Compound  Space group  Case  Functional  Remark  Result  measured
layered antiperovskite Li7O2Br3  I4/mmm  -  vdW-DF3-opt1  -  theoretical band gap 4.56 eV  -
Na2BiIO6  Fm-3m  -  DFT-LDA  -  min. optical phonon freq. at Γ (imag. as negative) -188.6 cm⁻¹  -
alpha-quartz GeO2  -  uniaxial strain ∥ [1-100]: +1.6%  GGA-PBEsol  -  E_strained − E_unstrained 0.479 meV per atom; uniaxial stress (tension positive) 0.702 GPa  -
ZnCd3As4O14  C2  -  GGA-PBEsol  -  average volume per atom 13.2 Å³ per atom  -
ordered Cd0.25Zn0.75O  R3m  (11-20) plane strained biaxially by -0.8%  HSE  -  strain along the (11-20) plane normal 0.823 %  -
ZrCo2P2  P-3m1  ε = +3% along [11-20], all other strain components zero  MACE-MPA-0 (machine-learned potential)  -  min. optical phonon freq. at Γ (imag. as negative) 131.7 cm⁻¹  -
Ti3In2  R-3m  -  SCAN+rVV10  -  total magnetic moment per atom 0.49 μB/atom  -
Ga4AsPSb2  I-4  ε = +1.5% along [100], all other strain components zero  B3LYP  -  min. optical phonon freq. at Γ (imag. as negative) 75.42 cm⁻¹  -
ScYN2  P-3m1  -  AK13  -  reciprocal of the direction-averaged inverse hole effective mass 0.459 m_e  -
Y4As3N  Pm-3m  -  PET-OMat-S (machine-learned potential)  -  average volume per atom 22.5 Å³ per atom  -
SrCaIr2Fe2Sn4  C222  -  GGA-PBEsol  not the ground state  min. optical phonon freq. at Γ (imag. as negative) -39.34 cm⁻¹  -
RbInSe  Cmcm  uniaxial strain ∥ [010]: +1%  HSE  -  theoretical smallest valence-to-conduction band gap at the same k-point 0.394 eV; E_strained − E_unstrained 0.490 meV per atom; uniaxial stress (tension positive) 0.378 GPa  -
Mg4CuAl  I422  -  GGA-PBEsol  -  average DOS within approximately ±0.4 eV of the Fermi level 0.377 states/eV per atom; maximum zone-centre vibrational frequency of the computational cell 318.0 cm⁻¹  -
Ba2PtO4  Pbam  -  HSE12  -  theoretical smallest valence-to-conduction band gap at the same k-point 2.980 eV  -
Li3HF2  Immm  -  GGA-PBEsol  -  bulk elastic modulus 59 GPa  -
SnSTe  C2/m  +0.8% biaxial strain in the (100) plane  rev-vdW-DF2  -  average volume per atom 29.7 Å³ per atom  -
half-Heusler VFeSb  -  -  GGA-PBEsol  -  cell length a 5.722 Å; volumetric mass density 8.102 g/cm3; ⟨d_NN⟩ 2.478 Å  a = 5.823 Å (MgAgAs type (half-Heusler))
ZnHgIn2F10  P-1  -  PET-MAD-S 1.6 (machine-learned potential)  -  bulk elastic modulus 34 GPa  -
Cs2CaCd2Se4  C2/m  -  r²SCAN  -  E_form -1.38 eV/atom  -
RbTlO2  R-3m  -  PET-OMAD-S (machine-learned potential)  -  G_VRH 29.07 GPa; E_Hill 77.63 GPa; C11 122.7 GPa; C12 75.87 GPa; C13 45.93 GPa; C33 128.2 GPa  -
stannite Ag2ZnSnS4  -  (110) plane strained biaxially by +1%  DFT-LDA  doubtful: the gap is so narrow that the bands may be crossed or inverted  theoretical smallest valence-to-conduction band gap at the same k-point 0.032 eV  -
Hf3NbCN3  Immm  lattice fixed to that of Hf3ZrCN3  GGA-PBEsol  -  electron-phonon interaction constant lambda 0.799; electron mean free path at 300 K 4.297 nm  -
Cs6AgAuO2  P-6m2  -  r²SCAN  -  volumetric mass density 4.820 g/cm3; ⟨d_NN⟩ 3.044 Å; cell length a 7.962 Å; lattice parameter c 7.117 Å; average bond length from Au to its 12 closest atoms 4.143 Å; average bond length from Ag to its 12 closest atoms 4.145 Å  -
PbGe3Si  Imm2  uniaxial strain ∥ [010]: -1.5%  r²SCAN  -  cell length a 4.146 Å; length of lattice vector b 4.076 Å; lattice parameter c 29.89 Å; volumetric mass density 5.959 g/cm3; ⟨d_NN⟩ 2.502 Å; shortest Ge–neighbor distance in the first coordination shell 2.437 Å  -